Computed values

Q: What does r²SCAN+rVV10 give for the neutral In vacancy in K2In7Bi (P-4m2, #115) (In-rich)?
A: The formation energy is 0.52 eV.

Task: estimate the r²SCAN+rVV10 result for the neutral Se vacancy in As4Se4 (tetraarsenic tetraselenide) (P21/c, #14) (Se-rich).
Answer: formation energy 0.74 eV

Task: estimate the r2SCAN result for the neutral O vacancy in Co4Ta2O9 (P-3c1, #165) (O-rich).
Answer: formation energy 5.28 eV

Task: estimate the r2SCAN result for the neutral Cu vacancy in Cu2B2SeS3 (C2, #5) (Cu-rich).
Answer: formation energy 0.25 eV

Task: estimate the r²SCAN+rVV10 result for a neutral Se vacancy in CsTeSe3 (P21/c) (Se-rich).
Answer: formation energy 0.64 eV

Task: estimate the r2SCAN result for the neutral Co vacancy in FeCo4 (I4/m, #87) (Co-rich).
Answer: formation energy 1.79 eV

Task: estimate the r²SCAN+rVV10 result for a neutral Cu vacancy in Cu2MgGeTe4 (I-42m) (Cu-rich).
Answer: formation energy 0.20 eV

Task: estimate the r²SCAN+rVV10 result for the neutral Pb vacancy in Pb5Bi4 (C2/m, #12) (Pb-rich).
Answer: formation energy 0.48 eV

Q: What does r2SCAN give for a neutral O vacancy in Bi6FeNb3O18 (P1) (O-rich)?
A: The formation energy is 3.60 eV.

Q: What does r2SCAN give for the neutral Pt vacancy in Cu3Au-type Ni3Pt (Pt-rich)?
A: The formation energy is 1.99 eV.

Q: What does r²SCAN+U give for a neutral Mn vacancy in MnVO4 (Imma) (Mn-rich)?
A: The formation energy is 7.31 eV.

Task: estimate the r2SCAN result for the neutral O vacancy in Mg2Ru3O8 (C2/m, #12) (O-rich).
Answer: formation energy 2.97 eV